(Y, Ta) co-doped monoclinic HfO2 (P21/c) with 6.25% Y and 6.25% Ta on the cation sites, epitaxially strained to the (001) plane of the polar phase at +2% biaxial strain, in its own lowest-energy orientation, single Hf28Y2Ta2O64 SQS by GGA-PBEsol (remark: not checked against measurements) → mean static permittivity (at fixed strain) 18.8, static permittivity normal to the film (at fixed strain, with its long axis in the film's plane and its twofold axis in the film's plane) 21.6, mean optical permittivity 4.97, lowest principal static permittivity (at fixed strain) 15.6, middle principal static permittivity (at fixed strain) 19.0, highest principal static permittivity (at fixed strain) 21.7
sinoite (disilicon dinitride oxide), P_i, at the lowest point of the migration energy curve by r²SCAN (remark: not checked against measurements) → lowest principal value of the elastic dipole (positive if it expands the crystal) (charge -1, Fermi level at the valence band top) 5.1 eV, middle principal value of the elastic dipole (positive if it expands the crystal) (charge -1, Fermi level at the valence band top) 10.5 eV, highest principal value of the elastic dipole (positive if it expands the crystal) (charge -1, Fermi level at the valence band top) 21.6 eV
amorphous In-Ga oxide (In:Ga = 1:5), In atom (bonded to 6 O at 2.13 to 2.64 Å), defect-free, quenched sample 2 by r²SCAN (remark: such values missed their lab check, which had only other elements; a learned potential made the glass) → quadrupole coupling C_Q of ¹¹⁵In 290 MHz, field-gradient asymmetry η 0.40
amorphous SiO2 with 4.1 OH/nm², tetrakis(tert-butoxo)hafnium adsorbed on a full inhibitor layer of acetic acid (bound by AcOH + OH* → C2H3O2* + H2O; 3.4 per nm²), supercell area of 1.45 nm² by r2SCAN+rVV10 (remark: not checked against measurements; one patch of a glass that a learned potential made; the slab has a lower form) → molecular adsorption energy (negative if bound) -1.23 eV
Lu6MoSb2 in P-62m, structure optimized with r2SCAN by r²SCAN (remark: without dispersion, so weakly bound layers or chains may lie too far apart) → ballistic conductance per area (across the (0001) plane) 0.0488 ×10¹⁵ S/m², ballistic conductance per area (across the (10-10) plane) 0.0797 ×10¹⁵ S/m², ballistic conductance per area (across the (11-20) plane) 0.0814 ×10¹⁵ S/m², ballistic conductance per area (across the (10-11) plane) 0.0587 ×10¹⁵ S/m²
hydroxylated monoclinic ZrO2(-111) with 4.5 bridging OH nm⁻², reaction [C4H8O]H* + HfCl4 → [C4H8O]HfCl3* + HCl at a full inhibitor layer of butanal (bound by butanal + H* → C4H9O*; 3.0 per nm²), less one molecule per cell,, supercell area of 1.33 nm² by r2SCAN+rVV10 (remark: an unconfirmed saddle) → Bader charge of the reacting H atom at the transition state 0.34 e, Bader charge of the reacting O atom at the transition state -1.22 e, Bader charge of the reacting Hf atom at the transition state 2.57 e, Bader charge of the reacting Cl atom at the transition state -0.35 e
polar orthorhombic (Pca21) HfO2 with Sr on 3.12% of the cation sites and compensating vacancies on 1.56% of the O sites, clamped to the polar phase's (111) plane at +2% biaxial strain, in its own lowest orientation, one quasi-random Hf31SrO63 cell by r2SCAN+rVV10 → mean Bader charge of Sr 1.59 e, mean Bader charge of Hf 2.73 e, mean Bader charge of O -1.37 e
bare ruthenium (10-10) facet, removal of one surface atom as Ru(g), cell area 0.92 nm² by r2SCAN+rVV10 (remark: not checked against measurements; an upper bound; its electronic state is in doubt; r2SCAN+rVV10's magnetism here may be an artefact) → removal energy (at the easiest site found, with any ligands taken from the surface) 7.91 eV